Simulation summary

- MgNi2-type TaZn₂: r2SCAN meta-GGA partial DOS of Ta 5d states at E_F per eV and Ta atom 0.66, partial DOS of Zn 3d states at E_F per eV and Zn atom 0.013
- LaPt₂Y₃ in Pmc2₁, #26: r2SCAN meta-GGA reflectance at 450 nm 41 %, reflectance at 550 nm 54 %, reflectance at 633 nm 56 %, reflectance at 650 nm 55 %
- Br₂FMnTl in P4/mmm, #123: r2SCAN+U+rVV10 formation energy relative to the convex hull 28 meV per atom, D_calc 6.05 g/cm3, energy of formation including the spin-orbit interaction -1.588 eV/atom
- FeKLuO₃ in Cmcm, #63: r2SCAN+U magnetization M 0.0 μB/atom
- NdS₂ in P4/nmm, #129: r2SCAN meta-GGA σ_abs/V for a small spherical nanoparticle in water at λ = 400–700 nm 27 μm²/μm³, σ_abs/V for a small spherical nanoparticle in water at λ = 700–1350 nm 5.3 μm²/μm³
- Mn2TaGa in P4/mmm: r2SCAN meta-GGA elastic shear modulus 70.5 GPa, modulus of elasticity in tension 180 GPa, transverse contraction ratio 0.28, D_calc 10.4 g/cm3, bulk modulus 135 GPa, Ranganathan–Ostoja-Starzewski anisotropy index 1.5
- Li₂MnS₄Si in Pna2₁, #33: HSE06 hybrid DFT computed band gap 3.8 eV
- CaGa₃La₂Rh₄ in P4̄m2, #115: r2SCAN meta-GGA avg. Im ε_inter for λ from 800 to 2500 nm 32
- InSSb in Cm, #8: r2SCAN+rVV10 C44 24.7 GPa, C55 18.9 GPa, C66 22.6 GPa, C15 7.5 GPa, C25 8.6 GPa, C35 -0.9 GPa
- BaEuFe₂O₅ in P4/mmm, #123, 151Eu Mössbauer spectroscopy: r2SCAN meta-GGA Eu Mössbauer shift δ (w.r.t. EuF₃) -5.1 mm/s
- Li₃MoO₆Sr₂ in C2/m, #12: r2SCAN+U computed band gap 1.4 eV
- O₁₂Se₂TlV₃ in P6₃, #173: r2SCAN+rVV10 C11 116 GPa, C12 54.8 GPa, C13 21.1 GPa, C33 47.8 GPa, C44 22.3 GPa